Computed values

Sc₄RuCo (#123), +1.5% biaxial strain parallel to (001), zero out-of-plane strain by PBEsol+DMFT → calculated band gap E_g 0.00 eV